Relaxed structures from a DFT study of TaCp(CO)3 adsorbed on N-terminated ε-TaN(10-11)

They can include metastable forms and reference structures, such as a clean host or a free molecule. Learned potentials proposed many of the starting structures, and made any amorphous part.

A slab (C8H5N84O3Ta85), relaxed in rev-vdW-DF2 with the first 98 atoms held:
185
Lattice="14.9646 0 0 -5.2147 13.088 0 0 0 27.5" pbc="T T F"
N 11.251 1.442 6
N 1.955 3.312 6
N 7.623 5.182 6
N -1.673 7.051 6
N 3.996 8.921 6
N 9.664 10.791 6
N 0.368 12.661 6
Ta 7.607 0.112 6.553
Ta 13.276 1.981 6.553
Ta 3.98 3.851 6.553
Ta 9.648 5.721 6.553
Ta 0.352 7.59 6.553
Ta 6.02 9.46 6.553
Ta -3.276 11.33 6.553
N 3.023 0.073 6.961
Ta 1.599 1.541 6.961
N 8.692 1.943 6.961
Ta 7.267 3.411 6.961
N -0.604 3.812 6.961
Ta -2.029 5.281 6.961
N 5.064 5.682 6.961
Ta 3.64 7.15 6.961
N 10.732 7.552 6.961
Ta 9.308 9.02 6.961
N 1.436 9.422 6.961
Ta 0.012 10.89 6.961
N 7.105 11.291 6.961
Ta 5.68 12.76 6.961
Ta 4.886 1.101 7.369
Ta 10.555 2.971 7.369
Ta 1.259 4.841 7.369
Ta 6.927 6.711 7.369
Ta -2.369 8.58 7.369
Ta 3.3 10.45 7.369
Ta 8.968 12.32 7.369
N -0.182 1.239 7.922
N 5.487 3.109 7.922
N 11.155 4.979 7.922
N 1.859 6.848 7.922
N 7.527 8.718 7.922
N -1.769 10.588 7.922
N 3.9 12.457 7.922
N 6.716 0.673 8.447
N 12.385 2.542 8.447
N 3.089 4.412 8.447
N 8.757 6.282 8.447
N -0.539 8.151 8.447
N 5.129 10.021 8.447
N -4.167 11.891 8.447
Ta 8.741 1.212 9
Ta -0.555 3.081 9
Ta 5.113 4.951 9
Ta 10.782 6.821 9
Ta 1.486 8.69 9
Ta 7.154 10.56 9
Ta -2.142 12.43 9
Ta 12.029 0.772 9.408
N 4.157 1.173 9.408
Ta 2.733 2.641 9.408
N 9.826 3.043 9.408
Ta 8.401 4.511 9.408
N 0.529 4.912 9.408
Ta -0.895 6.381 9.408
N 6.198 6.782 9.408
Ta 4.773 8.251 9.408
N -3.098 8.652 9.408
Ta 10.442 10.12 9.408
N 2.57 10.521 9.408
Ta 1.146 11.99 9.408
N 8.239 12.391 9.408
Ta 0.352 0.332 9.816
Ta 6.02 2.201 9.816
Ta 11.689 4.071 9.816
Ta 2.393 5.941 9.816
Ta 8.061 7.811 9.816
Ta -1.235 9.68 9.816
Ta 4.433 11.55 9.816
N 10.248 0.469 10.369
N 0.952 2.339 10.369
N 6.62 4.209 10.369
N 12.289 6.078 10.369
N 2.993 7.948 10.369
N 8.661 9.818 10.369
N -0.635 11.688 10.369
N 7.85 1.772 10.894
N -1.446 3.642 10.894
N 4.223 5.512 10.894
N 9.891 7.382 10.894
N 0.595 9.251 10.894
N 6.263 11.121 10.894
N -3.033 12.991 10.894
Ta 4.206 0.442 11.447
Ta 9.875 2.312 11.447
Ta 0.579 4.181 11.447
Ta 6.247 6.051 11.447
Ta -3.049 7.921 11.447
Ta 2.619 9.79 11.447
Ta 8.288 11.66 11.447
Ta 13.184 1.868 11.848
N 1.666 6.011 11.846
N 3.708 11.609 11.848
Ta 2.3 13.086 11.846
N 14.603 0.4 11.864
N 5.283 2.271 11.851
Ta 3.869 3.74 11.869
N 10.959 4.13 11.866
Ta 9.547 5.605 11.855
Ta 0.25 7.476 11.853
N 7.337 7.876 11.857
Ta 5.925 9.345 11.854
N -1.95 9.742 11.858
Ta -3.362 11.216 11.853
Ta 1.49 1.452 12.277
Ta 7.165 3.295 12.263
Ta 12.811 5.156 12.275
Ta 3.531 7.038 12.261
Ta 9.193 8.914 12.263
Ta -0.087 10.782 12.275
Ta 5.579 12.642 12.267
N 11.407 1.573 12.804
N 2.063 3.455 12.789
N 7.745 5.311 12.782
N -1.541 7.176 12.801
N 4.137 9.053 12.793
N 9.814 10.925 12.796
N 0.512 12.786 12.791
N 9.008 2.852 13.345
N -0.334 4.706 13.338
N 5.341 6.556 13.337
N 11.008 8.448 13.323
N 7.407 12.17 13.326
N 3.299 0.955 13.383
N 1.738 10.325 13.412
Ta 5.342 1.538 13.889
Ta 1.749 5.345 13.91
Ta 7.428 7.194 13.93
Ta -1.88 9.078 13.93
Ta 3.841 10.931 13.911
Ta 9.481 12.83 13.934
Ta 11.067 3.41 13.954
Ta 1.291 8.488 14.25
Ta 8.668 1.047 14.258
N 0.756 1.566 14.312
Ta -0.729 2.902 14.268
N 6.427 3.365 14.274
Ta 4.945 4.781 14.316
N 12.083 5.27 14.348
Ta 10.61 6.658 14.257
N 2.804 7.167 14.303
N 8.477 9.033 14.319
Ta 6.988 10.381 14.28
N -0.827 10.871 14.304
Ta -2.319 12.217 14.258
N 4.895 12.728 14.33
Ta 11.99 0.697 14.604
Ta -0.992 6.348 14.606
Ta 4.706 8.202 14.593
Ta 10.371 10.084 14.593
Ta 2.699 2.621 14.667
Ta 8.302 4.453 14.655
Ta 1.027 11.928 14.697
N 6.871 0.711 15.085
N 3.157 4.516 15.124
N 8.878 6.328 15.137
N 12.514 2.514 15.173
N -0.453 8.161 15.162
N 5.225 10.028 15.164
N -4.065 11.905 15.154
C 4.54 2.157 15.919
O 9.843 3.588 15.88
C 8.752 2.862 16.135
Ta 6.751 2.43 16.221
O 3.402 1.989 16.536
H 2.719 10.513 16.833
H 0.017 10.791 16.996
C 2.185 11.449 16.995
C 0.743 11.608 17.039
C 2.759 12.608 17.557
C 0.481 12.87 17.65
H 3.826 12.789 17.678
C 5.947 3.622 17.793
H 4.707 0.176 17.875
C 6.936 0.408 17.947
H 7.067 1.281 18.593
O 5.41 4.219 18.625

A slab (C8H5N84O3Ta85), relaxed in rev-vdW-DF2 with the first 98 atoms held:
185
Lattice="14.9646 0 0 -5.2147 13.088 0 0 0 27.5" pbc="T T F"
N 11.251 1.442 6
N 1.955 3.312 6
N 7.623 5.182 6
N -1.673 7.051 6
N 3.996 8.921 6
N 9.664 10.791 6
N 0.368 12.661 6
Ta 7.607 0.112 6.553
Ta 13.276 1.981 6.553
Ta 3.98 3.851 6.553
Ta 9.648 5.721 6.553
Ta 0.352 7.59 6.553
Ta 6.02 9.46 6.553
Ta -3.276 11.33 6.553
N 3.023 0.073 6.961
Ta 1.599 1.541 6.961
N 8.692 1.943 6.961
Ta 7.267 3.411 6.961
N -0.604 3.812 6.961
Ta -2.029 5.281 6.961
N 5.064 5.682 6.961
Ta 3.64 7.15 6.961
N 10.732 7.552 6.961
Ta 9.308 9.02 6.961
N 1.436 9.422 6.961
Ta 0.012 10.89 6.961
N 7.105 11.291 6.961
Ta 5.68 12.76 6.961
Ta 4.886 1.101 7.369
Ta 10.555 2.971 7.369
Ta 1.259 4.841 7.369
Ta 6.927 6.711 7.369
Ta -2.369 8.58 7.369
Ta 3.3 10.45 7.369
Ta 8.968 12.32 7.369
N -0.182 1.239 7.922
N 5.487 3.109 7.922
N 11.155 4.979 7.922
N 1.859 6.848 7.922
N 7.527 8.718 7.922
N -1.769 10.588 7.922
N 3.9 12.457 7.922
N 6.716 0.673 8.447
N 12.385 2.542 8.447
N 3.089 4.412 8.447
N 8.757 6.282 8.447
N -0.539 8.151 8.447
N 5.129 10.021 8.447
N -4.167 11.891 8.447
Ta 8.741 1.212 9
Ta -0.555 3.081 9
Ta 5.113 4.951 9
Ta 10.782 6.821 9
Ta 1.486 8.69 9
Ta 7.154 10.56 9
Ta -2.142 12.43 9
Ta 12.029 0.772 9.408
N 4.157 1.173 9.408
Ta 2.733 2.641 9.408
N 9.826 3.043 9.408
Ta 8.401 4.511 9.408
N 0.529 4.912 9.408
Ta -0.895 6.381 9.408
N 6.198 6.782 9.408
Ta 4.773 8.251 9.408
N -3.098 8.652 9.408
Ta 10.442 10.12 9.408
N 2.57 10.521 9.408
Ta 1.146 11.99 9.408
N 8.239 12.391 9.408
Ta 0.352 0.332 9.816
Ta 6.02 2.201 9.816
Ta 11.689 4.071 9.816
Ta 2.393 5.941 9.816
Ta 8.061 7.811 9.816
Ta -1.235 9.68 9.816
Ta 4.433 11.55 9.816
N 10.248 0.469 10.369
N 0.952 2.339 10.369
N 6.62 4.209 10.369
N 12.289 6.078 10.369
N 2.993 7.948 10.369
N 8.661 9.818 10.369
N -0.635 11.688 10.369
N 7.85 1.772 10.894
N -1.446 3.642 10.894
N 4.223 5.512 10.894
N 9.891 7.382 10.894
N 0.595 9.251 10.894
N 6.263 11.121 10.894
N -3.033 12.991 10.894
Ta 4.206 0.442 11.447
Ta 9.875 2.312 11.447
Ta 0.579 4.181 11.447
Ta 6.247 6.051 11.447
Ta -3.049 7.921 11.447
Ta 2.619 9.79 11.447
Ta 8.288 11.66 11.447
Ta 13.178 1.861 11.848
Ta 9.509 5.596 11.826
Ta 0.274 7.476 11.833
N 7.328 7.889 11.837
Ta 5.908 9.347 11.845
Ta 7.514 0.002 11.858
N 14.593 0.396 11.867
N 5.304 2.268 11.866
Ta 3.887 3.739 11.853
N 10.947 4.144 11.856
N 1.676 5.992 11.862
N -1.967 9.736 11.877
Ta -3.372 11.213 11.864
N 3.71 11.614 11.855
Ta 1.482 1.435 12.274
Ta 7.162 3.315 12.29
Ta 12.836 5.168 12.267
Ta 3.521 7.025 12.266
Ta 9.19 8.918 12.266
Ta -0.12 10.772 12.273
Ta 5.575 12.643 12.264
N 11.396 1.564 12.795
N 2.106 3.445 12.807
N 7.715 5.317 12.774
N -1.513 7.209 12.765
N 4.125 9.052 12.796
N 9.806 10.912 12.819
N 0.505 12.791 12.804
N 3.309 0.963 13.316
N -0.287 4.713 13.329
N 5.327 6.572 13.326
N 10.987 8.431 13.343
N 1.715 10.342 13.314
N 7.397 12.162 13.318
N 9.001 2.838 13.43
Ta 5.389 1.617 13.937
Ta 7.358 7.234 13.893
Ta 3.789 10.953 13.937
Ta 9.484 12.796 13.941
Ta 11.075 3.451 13.969
Ta 1.774 5.285 13.961
Ta -1.86 8.993 13.968
N 12.086 5.28 14.243
Ta 1.384 8.538 14.228
Ta 8.554 0.993 14.261
N 6.418 3.44 14.327
Ta 4.924 4.769 14.269
Ta 10.472 6.606 14.267
N 2.822 7.116 14.341
N 8.463 9.058 14.312
Ta 6.954 10.39 14.267
N -0.847 10.888 14.325
Ta -2.314 12.261 14.26
N 4.855 12.757 14.317
N 0.783 1.56 14.355
Ta -0.719 2.963 14.379
Ta 11.996 0.705 14.597
Ta 2.683 2.56 14.604
Ta -0.921 6.357 14.641
Ta 4.672 8.227 14.601
Ta 10.362 9.995 14.637
Ta 1.059 11.955 14.597
Ta 8.323 4.5 14.694
N 8.694 6.417 15.129
N -0.293 8.236 15.127
N 6.805 0.682 15.156
N 12.476 2.48 15.199
N 3.201 4.374 15.181
N 5.204 10.043 15.167
N -4.035 11.851 15.155
C -2.865 7.439 15.538
C 10.288 4.347 15.822
O 0.462 5.361 15.835
O -3.034 8.831 15.813
C -0.744 4.601 15.921
Ta 12.098 5.382 16.436
O 9.147 3.954 16.467
H 9.655 6.014 18.152
H 11.606 7.899 18.157
C 10.716 5.85 18.324
C 11.74 6.832 18.318
C 11.336 4.578 18.542
C -1.973 6.178 18.516
H -0.995 6.653 18.517
H 10.814 3.625 18.57
C 12.735 4.785 18.674
H -1.478 4.014 18.814

A slab (C8H5N84O3Ta85), relaxed in rev-vdW-DF2 with the first 98 atoms held:
185
Lattice="14.9646 0 0 -5.2147 13.088 0 0 0 27.5" pbc="T T F"
N 11.251 1.442 6
N 1.955 3.312 6
N 7.623 5.182 6
N -1.673 7.051 6
N 3.996 8.921 6
N 9.664 10.791 6
N 0.368 12.661 6
Ta 7.607 0.112 6.553
Ta 13.276 1.981 6.553
Ta 3.98 3.851 6.553
Ta 9.648 5.721 6.553
Ta 0.352 7.59 6.553
Ta 6.02 9.46 6.553
Ta -3.276 11.33 6.553
N 3.023 0.073 6.961
Ta 1.599 1.541 6.961
N 8.692 1.943 6.961
Ta 7.267 3.411 6.961
N -0.604 3.812 6.961
Ta -2.029 5.281 6.961
N 5.064 5.682 6.961
Ta 3.64 7.15 6.961
N 10.732 7.552 6.961
Ta 9.308 9.02 6.961
N 1.436 9.422 6.961
Ta 0.012 10.89 6.961
N 7.105 11.291 6.961
Ta 5.68 12.76 6.961
Ta 4.886 1.101 7.369
Ta 10.555 2.971 7.369
Ta 1.259 4.841 7.369
Ta 6.927 6.711 7.369
Ta -2.369 8.58 7.369
Ta 3.3 10.45 7.369
Ta 8.968 12.32 7.369
N -0.182 1.239 7.922
N 5.487 3.109 7.922
N 11.155 4.979 7.922
N 1.859 6.848 7.922
N 7.527 8.718 7.922
N -1.769 10.588 7.922
N 3.9 12.457 7.922
N 6.716 0.673 8.447
N 12.385 2.542 8.447
N 3.089 4.412 8.447
N 8.757 6.282 8.447
N -0.539 8.151 8.447
N 5.129 10.021 8.447
N -4.167 11.891 8.447
Ta 8.741 1.212 9
Ta -0.555 3.081 9
Ta 5.113 4.951 9
Ta 10.782 6.821 9
Ta 1.486 8.69 9
Ta 7.154 10.56 9
Ta -2.142 12.43 9
Ta 12.029 0.772 9.408
N 4.157 1.173 9.408
Ta 2.733 2.641 9.408
N 9.826 3.043 9.408
Ta 8.401 4.511 9.408
N 0.529 4.912 9.408
Ta -0.895 6.381 9.408
N 6.198 6.782 9.408
Ta 4.773 8.251 9.408
N -3.098 8.652 9.408
Ta 10.442 10.12 9.408
N 2.57 10.521 9.408
Ta 1.146 11.99 9.408
N 8.239 12.391 9.408
Ta 0.352 0.332 9.816
Ta 6.02 2.201 9.816
Ta 11.689 4.071 9.816
Ta 2.393 5.941 9.816
Ta 8.061 7.811 9.816
Ta -1.235 9.68 9.816
Ta 4.433 11.55 9.816
N 10.248 0.469 10.369
N 0.952 2.339 10.369
N 6.62 4.209 10.369
N 12.289 6.078 10.369
N 2.993 7.948 10.369
N 8.661 9.818 10.369
N -0.635 11.688 10.369
N 7.85 1.772 10.894
N -1.446 3.642 10.894
N 4.223 5.512 10.894
N 9.891 7.382 10.894
N 0.595 9.251 10.894
N 6.263 11.121 10.894
N -3.033 12.991 10.894
Ta 4.206 0.442 11.447
Ta 9.875 2.312 11.447
Ta 0.579 4.181 11.447
Ta 6.247 6.051 11.447
Ta -3.049 7.921 11.447
Ta 2.619 9.79 11.447
Ta 8.288 11.66 11.447
N 1.663 6.015 11.849
Ta 0.232 7.474 11.841
N 7.331 7.872 11.842
Ta 5.918 9.348 11.846
N -1.966 9.756 11.846
Ta -3.385 11.216 11.845
N 14.593 0.392 11.858
Ta 13.182 1.866 11.856
N 5.304 2.26 11.86
Ta 3.899 3.741 11.861
N 10.973 4.137 11.863
Ta 9.559 5.607 11.851
N 3.706 11.609 11.866
Ta 2.295 13.084 11.864
Ta 3.547 7.052 12.243
Ta 1.491 1.427 12.264
Ta 7.157 3.296 12.265
Ta 12.834 5.172 12.281
Ta 9.195 8.909 12.258
Ta -0.108 10.788 12.269
Ta 5.561 12.641 12.27
N 11.39 1.573 12.801
N 2.104 3.45 12.799
N 7.772 5.308 12.787
N -1.547 7.184 12.791
N 4.14 9.063 12.808
N 9.797 10.921 12.793
N 0.502 12.78 12.805
N 3.311 0.962 13.32
N 8.974 2.83 13.322
N 11.006 8.447 13.321
N 1.715 10.322 13.33
N 7.379 12.178 13.334
N -0.295 4.697 13.427
N 5.381 6.573 13.415
Ta 5.401 1.566 13.936
Ta 11.05 3.478 13.933
Ta 1.792 5.319 13.905
Ta 7.477 7.188 13.899
Ta -1.899 9.084 13.92
Ta 3.82 10.886 13.938
Ta 9.45 12.815 13.937
N 2.789 7.14 14.166
Ta 8.563 1.049 14.257
N 0.774 1.534 14.318
Ta -0.741 2.861 14.257
N 6.459 3.396 14.33
Ta 4.962 4.742 14.3
N 12.096 5.297 14.321
Ta 10.624 6.662 14.271
N 8.479 9.014 14.315
Ta 6.976 10.361 14.259
N -0.865 10.925 14.301
Ta -2.348 12.266 14.264
N 4.833 12.756 14.316
Ta 1.339 8.562 14.424
Ta 11.945 0.733 14.6
Ta 2.69 2.585 14.592
Ta 8.343 4.468 14.592
Ta -1.016 6.395 14.634
Ta 10.347 10.09 14.599
Ta 1.047 11.868 14.631
Ta 4.578 8.131 14.76
N 6.833 0.664 15.14
N -0.541 8.242 15.147
N 5.268 9.994 15.148
N 12.472 2.553 15.156
N 3.194 4.399 15.157
N 8.855 6.303 15.151
N -4.094 11.903 15.168
O 2.719 11.185 15.749
C 2.377 9.835 15.804
O 0.761 6.005 15.85
O 5.05 6.63 16.274
C 1.434 6.984 16.416
C 4.052 7.257 16.757
Ta 2.488 8.339 17.318
H 0.531 10.538 18.426
H 3.159 11.143 18.578
C 1.314 9.892 18.82
C 2.701 10.214 18.909
C 1.131 8.574 19.319
H 0.188 8.04 19.386
C 3.375 9.097 19.466
C 2.408 8.076 19.712
H 4.442 9.024 19.659
H 2.608 7.093 20.129

A slab (C8H5N84O3Ta85), relaxed in rev-vdW-DF2 with the first 98 atoms held:
185
Lattice="14.9646 0 0 -5.2147 13.088 0 0 0 27.5" pbc="T T F"
N 11.251 1.442 6
N 1.955 3.312 6
N 7.623 5.182 6
N -1.673 7.051 6
N 3.996 8.921 6
N 9.664 10.791 6
N 0.368 12.661 6
Ta 7.607 0.112 6.553
Ta 13.276 1.981 6.553
Ta 3.98 3.851 6.553
Ta 9.648 5.721 6.553
Ta 0.352 7.59 6.553
Ta 6.02 9.46 6.553
Ta -3.276 11.33 6.553
N 3.023 0.073 6.961
Ta 1.599 1.541 6.961
N 8.692 1.943 6.961
Ta 7.267 3.411 6.961
N -0.604 3.812 6.961
Ta -2.029 5.281 6.961
N 5.064 5.682 6.961
Ta 3.64 7.15 6.961
N 10.732 7.552 6.961
Ta 9.308 9.02 6.961
N 1.436 9.422 6.961
Ta 0.012 10.89 6.961
N 7.105 11.291 6.961
Ta 5.68 12.76 6.961
Ta 4.886 1.101 7.369
Ta 10.555 2.971 7.369
Ta 1.259 4.841 7.369
Ta 6.927 6.711 7.369
Ta -2.369 8.58 7.369
Ta 3.3 10.45 7.369
Ta 8.968 12.32 7.369
N -0.182 1.239 7.922
N 5.487 3.109 7.922
N 11.155 4.979 7.922
N 1.859 6.848 7.922
N 7.527 8.718 7.922
N -1.769 10.588 7.922
N 3.9 12.457 7.922
N 6.716 0.673 8.447
N 12.385 2.542 8.447
N 3.089 4.412 8.447
N 8.757 6.282 8.447
N -0.539 8.151 8.447
N 5.129 10.021 8.447
N -4.167 11.891 8.447
Ta 8.741 1.212 9
Ta -0.555 3.081 9
Ta 5.113 4.951 9
Ta 10.782 6.821 9
Ta 1.486 8.69 9
Ta 7.154 10.56 9
Ta -2.142 12.43 9
Ta 12.029 0.772 9.408
N 4.157 1.173 9.408
Ta 2.733 2.641 9.408
N 9.826 3.043 9.408
Ta 8.401 4.511 9.408
N 0.529 4.912 9.408
Ta -0.895 6.381 9.408
N 6.198 6.782 9.408
Ta 4.773 8.251 9.408
N -3.098 8.652 9.408
Ta 10.442 10.12 9.408
N 2.57 10.521 9.408
Ta 1.146 11.99 9.408
N 8.239 12.391 9.408
Ta 0.352 0.332 9.816
Ta 6.02 2.201 9.816
Ta 11.689 4.071 9.816
Ta 2.393 5.941 9.816
Ta 8.061 7.811 9.816
Ta -1.235 9.68 9.816
Ta 4.433 11.55 9.816
N 10.248 0.469 10.369
N 0.952 2.339 10.369
N 6.62 4.209 10.369
N 12.289 6.078 10.369
N 2.993 7.948 10.369
N 8.661 9.818 10.369
N -0.635 11.688 10.369
N 7.85 1.772 10.894
N -1.446 3.642 10.894
N 4.223 5.512 10.894
N 9.891 7.382 10.894
N 0.595 9.251 10.894
N 6.263 11.121 10.894
N -3.033 12.991 10.894
Ta 4.206 0.442 11.447
Ta 9.875 2.312 11.447
Ta 0.579 4.181 11.447
Ta 6.247 6.051 11.447
Ta -3.049 7.921 11.447
Ta 2.619 9.79 11.447
Ta 8.288 11.66 11.447
Ta 13.183 1.87 11.847
N 5.28 2.264 11.846
N 1.666 6.022 11.844
Ta 2.291 13.085 11.839
N 14.601 0.401 11.865
Ta 3.869 3.737 11.862
N 10.96 4.137 11.859
Ta 9.543 5.608 11.855
Ta 0.248 7.48 11.853
N 7.338 7.866 11.866
Ta 5.927 9.346 11.855
N -1.954 9.739 11.853
Ta -3.359 11.218 11.857
N 3.709 11.62 11.856
Ta 1.488 1.451 12.274
Ta 7.161 3.286 12.258
Ta 12.818 5.163 12.269
Ta 3.531 7.047 12.27
Ta 9.194 8.912 12.264
Ta -0.095 10.774 12.268
Ta 5.576 12.651 12.264
N 11.408 1.574 12.809
N 2.061 3.458 12.78
N 7.747 5.293 12.819
N -1.538 7.183 12.797
N 4.14 9.058 12.793
N 9.812 10.927 12.798
N 0.514 12.783 12.789
N 8.987 2.872 13.297
N -0.329 4.709 13.338
N 11.011 8.448 13.327
N 1.723 10.325 13.336
N 7.402 12.184 13.338
N 3.293 0.958 13.389
N 5.351 6.558 13.388
Ta 5.333 1.528 13.892
Ta 11.049 3.442 13.935
Ta 1.742 5.367 13.907
Ta 7.434 7.196 13.931
Ta -1.87 9.086 13.934
Ta 3.799 10.972 13.93
Ta 9.475 12.84 13.941
N 0.745 1.576 14.309
Ta -0.751 2.905 14.26
N 6.436 3.294 14.268
N 12.087 5.284 14.324
Ta 10.595 6.656 14.251
N 2.789 7.195 14.311
Ta 1.29 8.533 14.273
N 8.478 9.03 14.31
Ta 6.973 10.378 14.269
N -0.783 10.872 14.341
Ta -2.303 12.21 14.268
N 4.899 12.745 14.323
Ta 8.674 1.113 14.386
Ta 4.952 4.737 14.356
Ta 11.953 0.704 14.612
Ta 2.666 2.628 14.649
Ta -0.985 6.357 14.601
Ta 4.69 8.239 14.595
Ta 10.377 10.088 14.588
Ta 1.085 11.965 14.595
Ta 8.247 4.386 14.698
N 3.127 4.529 15.124
N 8.867 6.304 15.125
N -4.06 11.912 15.15
N 12.496 2.542 15.155
N -0.462 8.17 15.169
N 5.223 10.052 15.161
N 6.829 0.736 15.261
C 9.524 2.418 15.719
O 9.971 3.674 15.831
C 4.496 2.255 15.906
C 6.439 5.023 16.152
Ta 6.52 2.529 16.337
O 3.351 2.038 16.518
O 6.305 5.822 17.043
H 6.989 0.022 18.153
H 8.949 1.866 18.174
C 6.852 1.091 18.291
C 7.889 2.065 18.297
H 4.629 1.31 18.466
C 5.616 1.763 18.457
C 7.293 3.345 18.467
H 7.814 4.297 18.51
C 5.881 3.16 18.552
H 5.138 3.946 18.659
